When gallium-doped wurtzite Al$_{0.83}$Sc$_{0.17}$N (50% of cation sites) (0 GPa, one Ga$_{24}$Al$_{16}$Sc$_8$N$_{48}$ quasirandom supercell, spatially uniform +P to −P switching through P6_3/mmc) is calculated with r2SCAN+rVV10, the P$_{sp}$ (half the switching charge along c) is 126.3 μC/cm2, the mean anion displacement relative to the cations is 1.210 angstrom and the effective charge per anion over the polarisation reversal path is -2.98 e.

We ran r2SCAN+rVV10 on the reaction Ru(EtCp)(NC4H4) → Ru(EtCp)* + NC4H4* (Ru(EtCp)(NC4H4) = (ethylcyclopentadienyl)(pyrrolyl)ruthenium) at a full inhibitor layer of bis(dimethylamino)dimethylsilane (bound by SiMe2(NMe2)2 → SiC6H17N2* + ½ H2; 1.9 per nm²), less one molecule per cell, on bare Ru(0001) surface (in-plane cell area 1.57 nm²) (remark: an unconfirmed saddle) and found that its partial charge of the reacting N atom at the transition state from Bader analysis is -1.21 e.

When gaseous HfF2(OH)2⁺ (doublet, cation of: difluorodihydroxohafnium) is calculated with ωB97X-D3(BJ), the zero-point vibrational energy (ZPVE) is 0.784 eV, the lowest harmonic frequency is 85 cm⁻¹ and the highest vibrational frequency in the harmonic approximation is 3798 cm⁻¹.

When an O atom (neighbours In at 2.12 Å (which has 5 O), In at 2.19 Å (5 O), In at 2.27 Å (5 O), In at 2.45 Å (6 O); 3.26 Å from the defect) at an O vacancy (charge +1; the missing O was bonded to 4 In; nearest metals In at 2.1 Å, In at 2.2 Å, In at 2.3 Å, In at 2.7 Å and Ga at 3.6 Å) in indium gallium oxide (amorphous, 2 In per 1 Ga) is calculated with HSE06 on r2SCAN geometries (remark: not checked against measurements; a learned potential made the glass; this form is never the stable one in HSE06), the A$_{iso}$(¹⁷O) is -58.5 MHz, the smallest-magnitude principal component of the oxygen-17 hyperfine interaction is -43.9 MHz, the intermediate-magnitude ¹⁷O A-tensor principal component is -44.4 MHz and the largest-magnitude ¹⁷O A-tensor principal component is -87.2 MHz.

When the reaction Ru(PhEt)(Et-chd) → Ru(PhEt)* + Et-chd (Ru(PhEt)(Et-chd) = (1-ethyl-1,4-cyclohexadiene)(ethylbenzene)ruthenium) at a full inhibitor layer of acetic acid (bound by AcOH + OH* → C2H3O2* + H2O; 3.4 per nm²) on a-SiO$_2$ slab with 4.1 surface OH per nm² (cell footprint 1.45 nm², gas pressure set to 10 Pa) is calculated with transition-state theory on optB88-vdW//r2SCAN+rVV10 (remark: not checked against measurements; from a constrained structure, not a true saddle; one patch of a glass that a learned potential made; the constraint may raise the top; the slab has a lower form; the true top may be higher; with estimated vibrations), the log10 of the net rate per site in s⁻¹ at 150 °C, for this reaction in the absence of competing ones is -25.7, the log10 of the net rate per site in s⁻¹ at 250 °C, for this reaction in the absence of competing ones is -21.2 and the log10 of the net rate per site in s⁻¹ at 350 °C, for this reaction in the absence of competing ones is -18.1.

We ran HSE06 on r2SCAN geometries on an O atom (neighbours Zn at 1.97 Å (which has 3 O), In at 2.10 Å (5 O), In at 2.21 Å (6 O), Zn at 2.23 Å (4 O); 2.64 Å from the defect) at an O vacancy holding one H (charge +1; as H on metal; the missing O was bonded to 4 Zn; nearest metals Zn at 1.7 Å, Zn at 2.0 Å, Zn at 2.4 Å, Zn at 2.6 Å and Zn at 3.4 Å) in indium zinc oxide (amorphous, 1 In per 3 Zn) (remark: such values missed their lab check; a learned potential made the glass; includes a lasting rearrangement of the glass) and found that its electric quadrupole coupling constant C_Q of the O-17 nucleus is 4.43 MHz and its asymmetry parameter η of the electric field gradient tensor is 0.78.

We ran r2SCAN+rVV10 on lanthanum-doped wurtzite GaN (41.7% of cation sites) (cell and ions relaxed to zero stress, single Ga$_{28}$La$_{20}$N$_{48}$ SQS cell) and found that its mean Born effective charge of Ga, ⊥ c is 2.74 e, its average Born effective charge of Ga, ∥ c is 2.82 e, its mean Born effective charge of La, ⊥ c is 3.89 e, its average Born effective charge of La, ∥ c is 3.97 e, its mean Born effective charge of N, ⊥ c is -3.22 e and its average Born effective charge of N, ∥ c is -3.30 e.

When acetic acid adsorbed on a free monolayer of h-BN (molecular adsorbate, areal density 0.74 nm⁻²) is calculated with RPBE-D3//r2SCAN+rVV10 (remark: not checked against measurements), the adsorption energy, defined as E(adsorbate/surface) − E(surface) − E(free adsorbate) is -0.27 eV.

When monoclinic (P21/c) Hf$_{0.5}$Zr$_{0.5}$O$_2$ with Gd on 6.25% and Si on 3.12% of cation sites and compensating vacancies on 1.56% of O sites (cell and ions relaxed to zero stress, single Zr$_{15}$Hf$_{14}$Gd$_2$SiO$_{63}$ SQS cell) is calculated with DFT-r2SCAN (remark: not checked against measurements), the shortest axis of the pseudocubic unit cell is 5.173 angstrom, the intermediate pseudocubic lattice constant is 5.204 angstrom and the largest pseudocubic lattice parameter is 5.354 angstrom.

We ran rev-vdW-DF2 on H$_2$ on Ni-terminated delta-Ni$_2$Si(100) (axes b < a < c) and found that its adsorption zero-point energy difference, adsorbed minus free state is 0.12 eV, its total net Bader charge summed over the adsorbate atoms is -0.02 e, its change in work function due to adsorption of one adsorbate per 1.05 nm² is -0.20 eV and its largest harmonic frequency of the adsorbed species is 3011 cm⁻¹.

When the gas-phase reaction B(OEt)3 + NH3 → B(NH2)(OEt)2 + EtOH is calculated with transition-state theory on CCSD(T)//PBE0-D3(BJ) (remark: not checked against measurements; the barrier from the reactants' complex may be much higher), the decadic logarithm of the rate per molecule (s⁻¹) at T = 200 °C with 100 Pa of the co-reactant is -9.7, the decadic logarithm of the rate per molecule (s⁻¹) at T = 300 °C with 100 Pa of the co-reactant is -7.5 and the decadic logarithm of the rate per molecule (s⁻¹) at T = 400 °C with 100 Pa of the co-reactant is -6.0.

When a-ZrO$_2$/a-SiO$_2$ interface with a nearby oxygen vacancy (5.4 Å into the amorphous SiO2 from interface 1, total charge 0, reaction: Si-Si + H2 → Si-H + H-Si) is calculated with HISS (remark: one path at one site in one model; may include a change elsewhere in the stack; not checked against measurements), the forward barrier height is 2.64 eV, the E$_{TS}$ − E$_{FS}$ is 2.72 eV and the energy change of the reaction (products minus reactants) is -0.08 eV.

When the etch step (*N)2(*NH)SiBr + HF(g) → (*N)2(*NH)SiF + HBr(g) (HF replacing Br) on β-Si$_3$N$_4$(0001) slab capped with 6.0 NH$_2$/nm² and 6.0 NH/nm² (A$_{cell}$ = 1.50 nm²) is calculated with RPBE//r2SCAN+rVV10 (remark: not checked against measurements), the adsorption energy ΔE$_{ads}$ of the unreacted species (more negative = more strongly bound) is -0.45 eV, the net energy change from isolated reactants to isolated products is -0.74 eV, the adsorbed product complex energy with respect to the isolated reactants is -0.77 eV and the desorption energy E$_{des}$ of the volatile product is 0.03 eV.

We ran DFT-r2SCAN on an O atom (bonded to 3 In at 2.09 to 2.15 Å) (the lower in coupling of 2 such) in amorphous In-Ga-Zn oxide (In:Ga:Zn = 4:2:3) (defect-free, quenched sample 3) (remark: such values missed their lab check; a learned potential made the glass) and found that its electric quadrupole coupling constant C_Q of the O-17 nucleus is 5.40 MHz and its asymmetry parameter η of the electric field gradient tensor is 0.54.

We ran B3LYP-D4/C-PCM on the first transition state in the aqueous cleavage of the Si-N bond of Si(CH3)(OH)2-NHSiH3 (a cluster model of SiCN) by HF with H3O⁺ (3 further explicit waters, etchant at 1 mol/L, its parts already together, associative path; at this point: Si-F forms and 2 H transfers) and found that its Si–N distance to the leaving group is 1.864 angstrom, its magnitude of the imaginary frequency ν‡ is 190 cm⁻¹, its forming Si–F bond distance is 2.359 angstrom and its bond angle between the attacking and departing groups is 171 °.

When the gas-phase ligand exchange Zn(CH3)2 + SiH3N(CH3)2 → Zn(N(CH3)2)(CH3) + SiH3CH3 is calculated with PBE0-D3(BJ)//ωB97X-D3(BJ) (remark: not checked against measurements), the heat of reaction ΔH at 298 K is 19.9 kJ mol⁻¹.

We ran LC-ωPBE-D3(BJ)/SMD//B3LYP-D4 on the Ga(OH)$_2$(H$_2$O)-AsH$_2$ + H$_2$O$_2$ reaction in water (Ga–As bond oxidation, cluster model of GaAs) (4 additional explicit waters, etchant concentration 1 mol L⁻¹, via a stepwise oxidation mechanism, not the lowest route located) (remark: this method missed its lab check; the metal has fewer neighbors than in many solids, so may react far more easily than its film; the metal may hold too few waters; ωB97M-V's barriers on metals are below measured ones) and found that its largest free energy barrier at 25 °C measured from the reactants or any preceding minimum is 129.1 kJ mol⁻¹.

We ran DFT-HSE06 on polar orthorhombic (Pca21) ZrO2 with Ge on 12.5% of the cation sites, with the dopants filling adjacent cation planes in turn, normal to the polar phase's a axis (stress-free, Zr28Ge4O64 cell) (remark: not checked against measurements) and found that its lattice parameter a is 5.244 angstrom, its b-axis length is 5.029 angstrom and its c-axis lattice parameter is 5.078 angstrom.

We ran ωB97X-D3(BJ) on the gas-phase protolysis Rh(cod)Cp + N2H4 → Rh(NH2NH)(cod) + CpH (cod: 1,5-cyclooctadiene) and found that its S(TS) − S(separated reactants) at 298 K and 1 bar on the singlet spin surface is -177.3 J/(mol K) and its zero-point vibrational energy contribution to the enthalpy of activation from separated reactants along the singlet path is -6.8 kJ mol⁻¹.

We ran r2SCAN + T-matrix and Boltzmann transport on the H interstitial in cubic indium(III) oxide ([defect] = 1×10²⁰ cm⁻³, q = +1, ignoring scattering from mobile carriers) (remark: this method missed its lab check on dopants that give free carriers; the defect's scattering is probably a little low) and found that its mode-averaged phonon-defect scattering rate at ν = 0.5 THz is 0.010 ns⁻¹, its mode-averaged phonon-defect scattering rate at ν = 1 THz is 0.17 ns⁻¹, its mode-averaged phonon-defect scattering rate at ν = 1.5 THz is 1.0 ns⁻¹, its mode-averaged phonon-defect scattering rate at ν = 2 THz is 4.3 ns⁻¹, its mode-averaged phonon-defect scattering rate at ν = 3 THz is 21 ns⁻¹ and its mode-averaged phonon-defect scattering rate at ν = 4 THz is 26 ns⁻¹.

We ran B3LYP-D4/C-PCM on Si(NHSiH$_3$)$_3$-NH$_2$(aq) (before the bond indicated by the dash is attacked) and found that its Si–N distance to the leaving group is 1.716 angstrom.

When the gas-phase dissociation (CH2SiH2)2⁺ → C2H7Si2⁺ (SMILES [CH]1[SiH2]C[SiH2]1) (rearranged) + H (parent molecule: 1,3-disilacyclobutane) is calculated with ωB97M-V//ωB97X-D3(BJ) (remark: not checked against measurements), the reaction energy for dissociation at 0 K is 1.48 eV.

We ran r2SCAN ΔSCF on HSE06 geometries on a Ga atom (bonded to 4 O at 1.81 to 1.94 Å; 6.4 Å into the amorphous In3GaZn2O8 from the interface) in a stack of amorphous In$_3$GaZn$_2$O$_8$ with an amorphous Al$_2$O$_3$ overlayer (remark: atoms' shifts narrowly missed their lab check; one small model of the interface) and found that its Ga 2p core-electron binding energy shift (ΔCEBE), with the a-In$_3$GaZn$_2$O$_8$ interior average set to zero is 0.15 eV.

We ran RPBE//r2SCAN+rVV10 on the ligand transfer O* + MoF6 → O-MoF5* + F*, which hands F to a top Ga atom (originally bonded to 3 O) on Ga$_2$O$_3$(010) (β phase, bare surface) (1.37 nm² slab cell) (remark: not checked against measurements; a surface atom is also pulled from its site; the surface is metastable, as it has a lower form) and found that its adsorption energy E$_{ads}$ prior to reaction, with negative values for exothermic adsorption is -1.13 eV.